DFT results

* SrZrPI in R3m: HSE06 average vF 1.947 10⁵ m/s